First-principles data

| Formula | Case | Method | Remark | Gibbs free energy of TS3 (H transfer) relative to the separated reactants at 25 °C [kJ/mol] |
|---|---|---|---|---|
| the aqueous cleavage of the Si-Si bond of SiH(OH)-SiH2 in the ring SiH(OH)(SiH2)4 (a cluster model of amorphous silicon) by HF | 3 further explicit waters, etchant at 1 mol/L, associative path | LC-ωPBE-D3(BJ)/SMD//B3LYP-D4 | this method missed its lab check; in ωB97M-V/SMD it lies below a neighboring minimum, so is no barrier from that side | 63.6 |